Calculated properties

Within ωB97M-V//ωB97X-D3(BJ), the gas-phase dissociative electron attachment e⁻ + HfCp2F → HfCp2⁻ + F (remark: not checked against measurements) is found to have a thermochemical threshold Eth(0 K) of 6.79 eV.